{"compound": "a single Ti adatom on bare TiN(111), ending in Ti", "system": "unreacted with the surface", "method": "r2SCAN+rVV10", "remark": "this method missed its lab check; the slab's magnetism may be an artefact", "adatom binding energy E_b, free-atom reference (positive = bound) [eV]": 4.42}
{"compound": "individual Al atom on an uncovered GaN(10-10) substrate", "system": "unreacted with the surface", "method": "rev-vdW-DF2", "remark": "the same calculation in r2SCAN+rVV10 missed its lab check", "adatom binding energy E_b, free-atom reference (positive = bound) [eV]": 2.90}
{"compound": "a single Sb adatom on Si(111), with one H on each top Si atom", "system": "unreacted with the surface", "method": "r2SCAN+rVV10", "remark": "this method missed its lab check; rests on an intact structure that is metastable against reacting with the surface", "adatom binding energy E_b, free-atom reference (positive = bound) [eV]": 0.15}
{"compound": "lone Ni ad-atom on Ta(110)", "system": "unreacted with the surface", "method": "r2SCAN+rVV10", "remark": "this method missed its lab check", "adatom binding energy E_b, free-atom reference (positive = bound) [eV]": 4.96}
{"compound": "single Rh adatom on bare CoSi2(111), ending in a Si-Co-Si trilayer", "system": "including any reaction with the surface", "method": "RPBE", "remark": "the same calculation in r2SCAN+rVV10 missed its lab check; it reacts with the surface, and a lower structure may well be missing", "adatom binding energy E_b, free-atom reference (positive = bound) [eV]": 5.85}
{"compound": "single Ru adatom on 4H-SiC(0001), with one H on each top Si atom", "system": "including any reaction with the surface", "method": "HSE06+D3(BJ)//r2SCAN+rVV10", "remark": "the same calculation in r2SCAN+rVV10 missed its lab check; it reacts with the surface, and a lower structure may well be missing", "adatom binding energy E_b, free-atom reference (positive = bound) [eV]": 2.93}
{"compound": "a single W adatom on Ge(100)-(2×1), with one H on each dimer atom", "system": "including any reaction with the surface", "method": "rev-vdW-DF2", "remark": "the same calculation in r2SCAN+rVV10 missed its lab check; it reacts with the surface, and a lower structure may well be missing", "adatom binding energy E_b, free-atom reference (positive = bound) [eV]": 5.25}
{"compound": "single W adatom on β-Si3N4(0001) with 6.0 Si-H and 6.0 NH per nm²", "system": "including any reaction with the surface", "method": "HSE06+D3(BJ)//r2SCAN+rVV10", "remark": "the same calculation in r2SCAN+rVV10 missed its lab check; it reacts with the surface, and a lower structure may well be missing", "adatom binding energy E_b, free-atom reference (positive = bound) [eV]": 2.02}
{"compound": "single rhodium adatom supported on monolayer HfS2 in the 1T phase", "system": "including any reaction with the surface", "method": "r2SCAN+rVV10", "remark": "this method missed its lab check; it reacts with the surface, and a lower structure may well be missing", "adatom binding energy E_b, free-atom reference (positive = bound) [eV]": 4.20}
{"compound": "individual Ni atom on an uncovered AlN(10-10) substrate", "system": "unreacted with the surface", "method": "r2SCAN+rVV10", "remark": "this method missed its lab check", "adatom binding energy E_b, free-atom reference (positive = bound) [eV]": 2.84}
{"compound": "a single Mn adatom on bare monoclinic HfO2(-111)", "system": "unreacted with the surface", "method": "rev-vdW-DF2", "remark": "the same calculation in r2SCAN+rVV10 missed its lab check; rests on an intact structure that is metastable against reacting with the surface", "adatom binding energy E_b, free-atom reference (positive = bound) [eV]": 1.29}
{"compound": "graphene-supported single Sb adatom", "system": "unreacted with the surface", "method": "rev-vdW-DF2", "remark": "the same calculation in r2SCAN+rVV10 missed its lab check", "adatom binding energy E_b, free-atom reference (positive = bound) [eV]": 0.18}